First-principles data

Calculations on silicon-doped cubic BN (space group F-43m), 3.12% N-site substitution, 2.7×10²¹ cm⁻³ (neutral dopants in a periodic supercell, lattice constants fixed at the undoped r2SCAN values, 3m site symmetry, without SOC) with HSE06 on r2SCAN geometries (remark: not checked against measurements; another form is close in energy, and other methods may prefer it) yield a calculated ε̄_p(maj) − EV of the in-gap Si p level, majority spin of 1.84 eV, a calculated E_min − E_VBM of the majority-spin Si p in-gap band of 1.72 eV, a calculated upper edge of the majority-spin silicon p level in the band gap above the valence-band maximum of 1.96 eV, a majority-spin Si p gap-state occupancy of 100 % and a Si character of the majority-spin Si p level in the band gap of 27 %.